Computed values

Crystal & Symmetry & Case & Functional & Remark & Result \\
\hline
amorphous InGaZnO_x (In/Ga/Zn molar ratio 4/2/3) & - & O atom (bonded to 3 In at 2.05 to 2.12 Å), defect-free, quenched sample 6 & r²SCAN & such values missed their lab check; a learned potential made the glass & C_Q(¹⁷O) 6.24 MHz; quadrupole asymmetry parameter η 0.54 \\
gaseous [YH3]2 & - & - & PBE0-D3(BJ) & - & shortest Y-H bond length (center to ligand) 1.994 Å; longest Y–H distance from central atom to ligand 2.128 Å; q(Y) of the central atom, IAO 0.98 e; net Bader charge on the Y center 1.92 e; M···M distance (M = central atom) 2.747 Å \\
gas-phase dissociative electron attachment e⁻ + Ga(C5Me5)Me2 → GaMe2 + C5Me5⁻ & - & - & r²SCAN-D4//ωB97X-D3(BJ) & not checked against measurements & thermochemical reaction threshold ΔE(0 K) 1.35 eV \\
a-InGaZnO$_4$ obtained at a quenching rate of 270 K ps⁻¹ & - & O atom (bonded to 1 In, 1 Ga and 2 Zn; 3.47 Å from the defect) at an O vacancy (charge 0; the missing O was bonded to 1 In, 1 Ga and 2 Zn; nearest metals Zn at 1.7 Å, Zn at 1.7 Å, Ga at 1.7 Å, In at 2.4 Å and In at 3.4 Å) & r²SCAN & not checked against measurements; a learned potential made the glass; includes a lasting rearrangement of the glass; with the core hole its sign may differ & initial-state oxygen 1s core-electron binding energy minus its mean value in the film without defects 0.09 eV; O 1s BE shift (initial state only, same atom, defective minus pristine) -0.28 eV \\
OH adsorbed on bare rutile-phase TiO$_2$(110) & - & coverage 0.87 per nm², intact & rev-vdW-DF2//r²SCAN+rVV10 & not checked against measurements; a self-trapped state could be lower; the gap nearly closes, so it's sensitive to the cell and method; depends on the slab's thickness; a bond of the surface opens & E$_{ads}$ (negative for stable adsorption) -1.70 eV \\
α-quartz SiO$_2$ & P3$_2$21 & pair made of a P atom occupying a Si lattice site and F in an interstitial position, charge +1, spin 1/2, about C1 symmetry, nucleus: Si with 4 O at 1.62 to 1.88 Å and 1 F at 1.64 Å, 1.88 Å from the atom with the most spin & HSE & HSE06, which gave the structure, may spread the hole too far; the isotropic part lacks core polarization & ²⁹Si a$_{iso}$ 14.8 MHz; b(²⁹Si) (A∥ = a + 2b) -0.43 MHz \\
dissociation of gaseous Sc(SH)$_3$ into Sc(SH)$_2$ and SH & - & - & ωB97M-V//ωB97X-D3(BJ) & not checked against measurements & BDE(0 K) 3.87 eV \\
amorphous InGaZnO_x (In/Ga/Zn molar ratio 2/1/1) & - & In atom (bonded to 6 O; to 5 O without the defect; 3.85 Å from the defect) at interstitial H (charge -1; as H on metal; nearest metals Zn at 1.6 Å, In at 1.8 Å, In at 3.2 Å, In at 3.4 Å and Ga at 3.5 Å) & HSE06 on r²SCAN geometries & such values missed their lab check, which had only other elements; a learned potential made the glass; usually not the lowest form at this charge; includes a lasting rearrangement of the glass & indium-115 quadrupolar coupling C_Q 179 MHz \\
surface reaction cyclo[CH(O)CHCHCHCH](ads) → Cp(ads) + O(ads) on Ru(10$\bar{1}$5) & - & - & rev-vdW-DF2 & not checked against measurements & ΔE of reaction with adsorbates at infinite separation -1.47 eV \\
amorphous AlN & - & reaction Al-N + H2O → Al-OH + H-N of one molecule with one Al-N bond, at one 2.04 Å bond picked for a low transition state, with the attacked Al bonded to 4 N, and the leaving N to 4 Al at angles of 87°, 114° and 116° to the bond & r²SCAN+rVV10 & this method missed its lab check on reaction energies; a learned potential made the glass; other bonds change too; the search is unsure in glasses with a metal & ΔG of reaction at 25 °C, 1 bar per gas -0.49 eV; ΔG of reaction at 400 °C, 1 bar per gas 0.19 eV; ΔG of reaction at 900 °C, 1 bar per gas 1.06 eV \\
bare TiN(100) versus amorphous SiO2 with 4.1 OH per nm² & - & initial uptake of MoOF4 after the inhibitor butanethiol (100 Pa; a layer with a one-molecule gap in each cell wherever it stays), precursor at 10 Pa & transition-state theory on r²SCAN+rVV10 (no better than guessing on published processes) & this method missed its lab check on sticking probabilities; first steps on ideal surfaces, not a film's selectivity; one patch of a glass that a learned potential made; the limits are for a further step that takes 1 s or no time; the slab has a lower form; this approach missed its lab check on selectivity; uptake on TiN(100) is rough & lower-bound log₁₀ uptake-rate ratio, TiN(100)/SiO$_2$, at 400 °C -0.9; lower-bound log₁₀ uptake-rate ratio, TiN(100)/SiO$_2$, at 550 °C -3.2; upper limit of lg(R_TiN(100)/R_SiO$_2$) at T = 400 °C 0.5; upper limit of lg(R_TiN(100)/R_SiO$_2$) at T = 550 °C 1.0 \\
hydroxylated monoclinic HfO2(-111), with 2.3 terminal OH and 2.3 bridging OH per nm² & - & surface Hf atom (bonded to 6 O, and to Br of the adsorbate; 1.8 Å below the adsorbate-free surface's top heavy atom) beside the adsorbed product of the step O-H* + O-HfBr3* → (O)2HfBr2* + HBr (earlier: HfBr4 binds at O-H and loses Br as HBr), coverage 0.76 per nm² & r²SCAN on r²SCAN+rVV10 geometries & the product may have lower forms & atoms-in-molecules (AIM) charge on Hf in the ground state 2.62 e; QTAIM charge of Hf in the presence of the core hole, including the hole's charge 2.74 e \\
the gas-phase insertion Ti(CH3)Cl3 + SiH2 → Ti(SiH2Cl)(CH3)Cl2 & - & - & ωB97M-V//ωB97X-D3(BJ) & this method missed its lab check on activation energies & ΔH$_{TS}$ (298 K, singlet, step 2 of 2, vs. separated reactants) -130.6 kJ mol⁻¹ \\
H_i near the interface of Si$_{0.5}$Ge$_{0.5}$ pseudomorphically grown on Si(001) & - & 0.0 Å into the Si from interface 1, bonded to 1 Ge + 1 Si at charge +1, bonded to 1 Si at charge -1 & HSE & one site in one model; this method missed its lab check & Fermi-contact term A$_{iso}$ for Ge-73, atom of highest spin density, q = 0 -38.2 MHz \\
polar orthorhombic (Pca21) ZrO2 with In on 3.12% of the cation sites and Nb on 3.12% of the cation sites & - & stress-free, one quasi-random Zr30InNbO64 cell, single domain, axis 1 the long one and 3 along the polarization as counted from fluorite & GGA-PBEsol & not checked against measurements & elastic modulus C11 352 GPa; elastic modulus C22 370 GPa; elastic modulus C33 359 GPa; elastic modulus C23 124 GPa; elastic modulus C13 107 GPa; elastic modulus C12 140 GPa \\
the reaction MoBr4* + SiI3* → MoBr3* + SiBrI3* on Si-terminated Mo3Si(110) & - & - & harmonic transition-state theory on RPBE//rev-vdW-DF2 & - & log10 k$_{fwd}$ (s⁻¹ per site, unit coverages) at 200 °C 0.7; log10 k$_{fwd}$ (s⁻¹ per site, unit coverages) at 300 °C 2.8; log10 k$_{fwd}$ (s⁻¹ per site, unit coverages) at 400 °C 4.3; log10 of the site-normalized backward rate constant in s⁻¹ at unit coverages, 300 °C 2.2 \\
Ge & Fd$\bar{3}$m & boron on the germanium site at the undissociated screw dislocation, Burgers vector 1/2⟨110⟩, line along ⟨110⟩, core structure: glide set, reconstructed with a double period, one defect per 16.1 Å of line & r²SCAN & this method missed its lab check in Si & dislocation binding energy for a Fermi level 0.05 eV above the valence band maximum, positive if attractive 0.07 eV; dislocation binding energy for a Fermi level 0.15 eV above the valence band maximum, positive if attractive 0.07 eV \\
bare TiN(100) & - & HfCl4 adsorbed on a full inhibitor layer of acetylacetone (enol) (bound by Hacac → C5H7O2* + ½ H2; 3.4 per nm²), 1.78 nm² cell & transition-state theory on optB88-vdW//r²SCAN+rVV10 & not checked against measurements; with estimated vibrations & 150 °C rate constant for desorption as the intact molecule, as log10(k/s⁻¹) 11.8; 250 °C rate constant for desorption as the intact molecule, as log10(k/s⁻¹) 12.7 \\
Si dangling bond back-bonded to three Si atoms near the HfO$_2$/Si(001) interface & - & 0.7 Å into the Si from interface 2, the lower (001) face of Si against HfO2, total charge 0, reaction: Si• + HCl → Si-Cl + H & r²SCAN+rVV10 & one path at one site in one model; the released atom ends up bonded, not free; the products have a lower arrangement; not checked against measurements & activation energy of the reverse reaction 1.08 eV; reaction energy -1.04 eV \\
Si3Ge (P-4m2) with Te on 12.5% of the Ge sites (1.5×10²¹ cm⁻³) & - & ordered alloy, periodic array of neutral dopants, at the undoped r2SCAN lattice, no spin-orbit coupling & r²SCAN & not checked against measurements; the sampled k-points may miss some valleys & Fermi level referenced to the CBM in the charged, jellium-compensated undoped cell with as many conduction electrons 0.711 eV \\
gaseous W(NtBu)(NMe2) & - & name: (tert-butylimido)(dimethylamido)tungsten & PBE0-D3(BJ)//ωB97X-D3(BJ) & not checked against measurements; a ground state's spin is unsure & ionisation energy (vertical) 6.84 eV; first adiabatic ionization energy 6.16 eV; VEA 0.81 eV; EA (adiabatic) 0.89 eV; vertical electron detachment energy of the anion 0.94 eV \\
P21/c monoclinic phase of ZrO$_2$ with Ba dopants on 3.12% of cation sites and Nb co-dopants on 6.25% & - & stress-free, one quasi-random Zr29Nb2BaO64 cell & r²SCAN+rVV10 & - & mass density 5.886 g/cm3; effective IR-active phonon frequency 333 cm-1 \\
removal of one bromine atom from an isolated ReO$_2$Br molecule to leave ReO$_2$ & - & - & B2GP-PLYP-D3(BJ)//ωB97X-D3(BJ) & not checked against measurements & BDE(0 K) 4.38 eV \\
β-Ga2O3 & C2/m & interstitial H next to interstitial O, in its lowest form at each charge & r²SCAN & the pair may not be bound; not checked against measurements & charge-state transition level (2+/+) referenced to the VBM 0.07 eV; pressure coefficient of the (+2/+1) charge transition level with respect to the valence band edge -5 meV/GPa; d[E$_C$ − ε(+2/+1)]/dP 50 meV/GPa \\